Computed values

compound & symmetry & system & functional & remark & substitution energy [eV] \\
\hline
monoclinic LaPd₂F₈ & C2/m & Ni on the Pd site, 1/6 substitution & HSE06 & doubtful: the cells may be in different spin or electronic states, so their differences needn't come from the stated change & -3.13 \\
rhombohedral Sr₂CaAl₉ & R-3m & Y on the Sr site, 1/8 substitution & r²SCAN+SOC & - & -0.61 \\
ScCrO4 & Cmcm & V substituting for Cr, 1 in 6 & PBEsol & - & -2.39 \\
orthorhombic Na₂ZnSn₂S₆ & Fdd2 & In on the Sn site, 1/8 substitution & PBEsol+D3(BJ) & doubtful: it includes the strain energy of another functional's geometry & 1.02 \\
monoclinic hafnium trisulfide & P2₁/m & Ga on the S site (site 2 of 3), 1/24 substitution & HSE06+D3(BJ) & - & 1.80 \\
Pd20Te7 & R-3 & Zn substituting for Pd (site 3 of 4), 1 in 20 & SG4 & doubtful: it includes the strain energy of another functional's geometry & 0.06 \\
tetragonal Sc₄HfRu & P4/mmm & Y on the Sc site (13-fold site), 1/16 substitution & HSE06 & - & 0.54 \\
Cu3SbS4 & Pmn21 & Bi substituting for S (site 3 of 3), 1 in 16 & PET-MAD-S 1.6 (machine-learned potential) & - & 1.56 \\